compound; symmetry; system; functional; electron affinity χ [eV]; experimental value
ordered MgS0.5Se0.5; P4/mmm, tetragonal; (110) facet, 8.0 Å thick film; r2SCAN+rVV10; 2.83; -
N-phase sodium niobate; -; (11-20) facet, 8.2 Å thick film; PBEsol; 4.07; -
rutile HfO2; P42/mnm; (100) surface, 9.6 Å film; PBEsol; 3.56; HfO2 (phase not stated): electron affinity = 2.7 eV
CdS; -; (110) film, about 15 Å thick; HSE06@PBE; 4.39; -